Calculated properties

Compound	Space group	Functional	Result
C5H7BrO2Pd	P-1	r2SCAN+rVV10	nearest neighbours (H–C) 1.08 Å; nearest neighbours (C–O) 1.21 Å; nearest neighbours (Pd–C) 2.11 Å; nearest neighbours (Pd–Br) 2.52 Å
OSiSr3	Imma, orthorhombic	r2SCAN+rVV10	nearest neighbours (Sr–O) 2.53 Å; nearest neighbours (Sr–Si) 3.17 Å
α-CrI6Tl4	-	r2SCAN+U+rVV10	nearest neighbours (Cr–I) 2.74 Å; nearest neighbours (Tl–I) 3.43 Å
CoNi2Rh	Pmm2	r²SCAN	nearest neighbours (Co–Ni) 2.42 Å; nearest neighbours (Ni–Ni) 2.49 Å; nearest neighbours (Ni–Rh) 2.56 Å
Hf-Cu-In compound HfCuIn	Cmcm, orthorhombic	r²SCAN	nearest neighbours (Hf–Cu) 2.74 Å; nearest neighbours (Cu–In) 2.75 Å
Na2CdCoO4	I-4	r2SCAN+U	nearest neighbours (Co–O) 1.78 Å; nearest neighbours (Cd–O) 2.20 Å; nearest neighbours (Na–O) 2.30 Å
F6HK3Zn2	I4/mmm, tetragonal	r²SCAN	nearest neighbours (Zn–H) 1.74 Å; nearest neighbours (Zn–F) 1.99 Å; nearest neighbours (K–F) 2.60 Å
B3ClEu5O9	C2221, orthorhombic	r²SCAN	nearest neighbours (B–O) 1.37 Å; nearest neighbours (Eu–O) 2.40 Å; nearest neighbours (Eu–Cl) 2.86 Å
Ba-Rh compound BaRh	R-3m, rhombohedral	r2SCAN+rVV10	nearest neighbours (Rh–Rh) 2.53 Å; nearest neighbours (Ba–Rh) 3.27 Å
potassium samarium erbium telluride (K3Sm2ErTe6)	C2/m, monoclinic	r2SCAN+rVV10	nearest neighbours (Er–Te) 3.08 Å; nearest neighbours (Sm–Te) 3.14 Å; nearest neighbours (K–Te) 3.46 Å
C6CrK3N6	P21/c, monoclinic	r²SCAN	nearest neighbours (C–N) 1.16 Å; nearest neighbours (Cr–C) 2.05 Å; nearest neighbours (K–N) 2.78 Å
CoPd2Cu	R3m	r²SCAN	nearest neighbours (Co–Pd) 2.62 Å; nearest neighbours (Pd–Cu) 2.65 Å
BiGe2Sc5	I4/mcm, tetragonal	r²SCAN	nearest neighbours (Sc–Ge) 2.73 Å; nearest neighbours (Sc–Bi) 3.12 Å
rubidium tantalum niobium oxide (Rb2TaNbO6)	Fm-3m, cubic	r²SCAN	nearest neighbours (Nb–O) 2.02 Å; nearest neighbours (Ta–O) 2.02 Å; nearest neighbours (Rb–O) 2.85 Å
Ag2SSe	Cm, monoclinic	r²SCAN	nearest neighbours (Ag–S) 2.46 Å; nearest neighbours (Ag–Se) 2.55 Å
CrCu2Mn3O24P6	P1, triclinic	r2SCAN+U	nearest neighbours (P–O) 1.49 Å; nearest neighbours (Mn–O) 1.83 Å; nearest neighbours (Cr–O) 1.91 Å; nearest neighbours (Cu–O) 1.96 Å
tavorite-type FO4PV	-	r2SCAN+U	nearest neighbours (P–O) 1.52 Å; nearest neighbours (V–O) 1.84 Å; nearest neighbours (V–F) 1.94 Å
La-Pd-Al compound La3Pd2Al4	C2/m, monoclinic	r²SCAN	nearest neighbours (Pd–Al) 2.67 Å; nearest neighbours (La–Al) 3.07 Å; nearest neighbours (La–Pd) 3.07 Å
cesium calcium uranium iodide (CsCaUI6)	P-31c, trigonal	r2SCAN+U	nearest neighbours (Ca–I) 3.14 Å; nearest neighbours (U–I) 3.16 Å; nearest neighbours (Cs–I) 3.87 Å
radium titanium fluoride (RaTiF6)	R-3m, rhombohedral	r²SCAN	nearest neighbours (Ti–F) 1.87 Å; nearest neighbours (Ra–F) 2.86 Å
Na3LiMo2O8·6H2O	R3c, rhombohedral	r²SCAN	nearest neighbours (O–H) 0.97 Å; nearest neighbours (Mo–O) 1.74 Å; nearest neighbours (Li–O) 1.89 Å; nearest neighbours (Na–O) 2.38 Å
ScCo6Ga6	Immm	r²SCAN	nearest neighbours (Co–Co) 2.45 Å; nearest neighbours (Co–Ga) 2.49 Å; nearest neighbours (Sc–Ga) 2.84 Å
Sr2Rh4ZnSn3	P-4m2	r²SCAN	nearest neighbours (Rh–Sn) 2.60 Å; nearest neighbours (Rh–Zn) 2.60 Å; nearest neighbours (Sr–Sn) 3.42 Å
Am2Ca4Cl4Cu3O8	I4/mmm, tetragonal	r2SCAN+U+rVV10	nearest neighbours (Cu–O) 1.94 Å; nearest neighbours (Am–O) 2.31 Å; nearest neighbours (Ca–O) 2.47 Å; nearest neighbours (Cu–Cl) 2.71 Å